At the LDA on r2SCAN+rVV10 geometries level, an m-HfO2 (001) slab in vacuum (P21/c, 6 cation layers) (1 Ce_Hf in a bare 2×1 cell of 53 Å², dopants in the first cation layer) (remark: the same calculation in r2SCAN+rVV10 missed its lab check) shows a Ce dopant segregation energy referenced to the mid-film position, negative for favorable segregation of -1.317 eV per Ce.